Crystal; Symmetry; System; Method; Remark; Result
Sr8Be2GeSi5B4O28; P-4; -; r²SCAN, of the electrons alone, at long wavelengths; -; "birefringence 0.006; refractive index 1.715"
hexagonal LiMg6Ga3; P63mc, hexagonal; -; r²SCAN; -; energy of formation -0.12 eV per atom
CaHfTeO6; P312; -; HSE06; -; calculated band gap 4.63 eV
MgHg2S3; Imm2; -; r²SCAN+rVV10; -; energy of formation -0.67 eV per atom
orthorhombic Sc3BN; Cmcm, orthorhombic; -; r²SCAN; the magnetic order is undecided; net moment 0.07 μB per atom
monoclinic Zn2ZrTiN4; Pc, monoclinic; -; r²SCAN; -; "shear modulus 78 GPa; Young's modulus 205 GPa"
tetragonal NiCu2Zn; I4/mmm, tetragonal; spin-orbit: if heavy; phonons alone in r²SCAN, at 300 K; -; "phonon-limited resistivity at 300 K 3.72 μΩ cm; mean free path of electrons at 300 K in r2SCAN, with any correction for spin-orbit coupling 20.8 nm"
cubic Ru2ZrSi; Fm-3m, cubic; temperature: 300; r²SCAN; -; lattice thermal conductivity along c at 300 K by the Boltzmann equation in r2SCAN 16.25 W/(m K)